| Formula | Space group | Theory | Remark | ΔH_mix relative to MgCdCl₄ (C2/m) and MgZnCl₄ (C2/m) [meV atom⁻¹] |
|---|---|---|---|---|
| Mg₂ZnCdCl₈ | P1̄ | PBE0 | doubtful: it includes the strain energy of another functional's geometry | 4.383 |